Simulation summary

When an O atom (bonded to 1 In and 3 Zn; to 1 In, 1 Ga and 2 Zn without the defect; 2.66 Å from the defect) at interstitial H (charge -1; as H on metal; nearest metals Ga at 1.6 Å, Zn at 2.5 Å, Zn at 2.8 Å, Ga at 3.1 Å and Ga at 3.2 Å) in a-InGaZnO₄ obtained at a quenching rate of 270 K ps⁻¹ is calculated with DFT (r2SCAN) (remark: such values missed their lab check; a learned potential made the glass; usually not the lowest form at this charge), the NQCC C_Q for ¹⁷O is 1.72 MHz and the asymmetry parameter η of the electric field gradient tensor is 0.76.